{"compound": "Ta2NbCN2", "space_group": "Cm", "method": "WC", "average DOS within approximately ±0.2 eV of the Fermi level [states/eV per atom]": 0.458}
{"compound": "Ti4Cu3Hg", "space_group": "I4/mmm", "method": "PBEsol+SOC", "average DOS within approximately ±0.2 eV of the Fermi level [states/eV per atom]": 1.206}
{"compound": "Mo2Si2C", "space_group": "P6_3/mmc", "method": "r²SCAN+rVV10+SOC", "average DOS within approximately ±0.2 eV of the Fermi level [states/eV per atom]": 0.442}
{"compound": "HfNbS2Te2", "space_group": "P3m1", "method": "rVV10", "average DOS within approximately ±0.2 eV of the Fermi level [states/eV per atom]": 0.631}
{"compound": "CaPdAg4", "space_group": "F-43m", "system": "+0.5% biaxial strain parallel to (111)", "method": "DFT-r2SCAN", "average DOS within approximately ±0.2 eV of the Fermi level [states/eV per atom]": 0.261, "E(ε) − E(0) [meV/atom]": 0.401, "mean biaxial stress (tension positive) [GPa]": 0.673}
{"compound": "WC-type zirconium monotelluride", "system": "under uniaxial strain of +1.5% in the [11-20] direction, other dimensions fixed", "method": "LAK", "average DOS within approximately ±0.2 eV of the Fermi level [states/eV per atom]": 0.148, "E(ε) − E(0) [meV/atom]": 2.020, "uniaxial stress σ (positive in tension) [GPa]": 1.783}
{"compound": "GeSi6C", "space_group": "P3m1", "system": "+1.5% biaxial strain in the (0001) plane", "method": "WC", "average DOS within approximately ±0.2 eV of the Fermi level [states/eV per atom]": 0.091}
{"compound": "HgSbP", "space_group": "P3m1", "method": "vdW-DF3-opt2", "average DOS within approximately ±0.2 eV of the Fermi level [states/eV per atom]": 0.292, "mean carrier speed at the Fermi energy [10⁵ m/s]": 9.417}
{"compound": "Pt2CuSi", "space_group": "P4/mmm", "system": "with the lattice vectors of Rh2CuSi", "method": "sX-LDA", "average DOS within approximately ±0.2 eV of the Fermi level [states/eV per atom]": 0.277, "mean carrier speed at the Fermi energy [10⁵ m/s]": 8.050}
{"compound": "CrMo3Ru2", "space_group": "R-3m", "system": "+2.4% biaxial strain parallel to (11-20)", "method": "WC", "average DOS within approximately ±0.2 eV of the Fermi level [states/eV per atom]": 0.751}
{"compound": "In3Al2N4Sb", "space_group": "R3m", "method": "DFT-HSE06", "average DOS within approximately ±0.2 eV of the Fermi level [states/eV per atom]": 0.091}
{"compound": "TaAuPtNi", "space_group": "I-4m2", "method": "DFT-r2SCAN", "average DOS within approximately ±0.2 eV of the Fermi level [states/eV per atom]": 0.668, "mean carrier speed at the Fermi energy [10⁵ m/s]": 2.849, "polarization-averaged intraband plasma energy [eV]": 3.472, "ħω_p,ab [eV]": 3.909, "unscreened plasma frequency along c [eV]": 2.369, "mean ρ_0 × λ over crystal directions [10⁻¹⁶ Ω m²]": 15.22}
{"compound": "Sc2SbTe", "space_group": "R3m", "method": "DFT-PBEsol", "average DOS within approximately ±0.2 eV of the Fermi level [states/eV per atom]": 0.662, "mean carrier speed at the Fermi energy [10⁵ m/s]": 3.005, "Hill shear modulus [GPa]": 37.56, "E_VRH [GPa]": 95.44, "C11 [GPa]": 106.9, "C12 [GPa]": 40.93}
{"compound": "ScZrNi2", "space_group": "P4/mmm", "system": "with the lattice vectors of ScZrRu2", "method": "OFR2", "average DOS within approximately ±0.2 eV of the Fermi level [states/eV per atom]": 0.920, "mean carrier speed at the Fermi energy [10⁵ m/s]": 3.902}
{"compound": "Zr3InB4", "space_group": "Pmmm", "method": "OFR2", "average DOS within approximately ±0.2 eV of the Fermi level [states/eV per atom]": 0.318}
{"compound": "CuSn", "space_group": "P2_1/m", "method": "optB88-vdW", "average DOS within approximately ±0.2 eV of the Fermi level [states/eV per atom]": 0.341, "mean carrier speed at the Fermi energy [10⁵ m/s]": 10.82}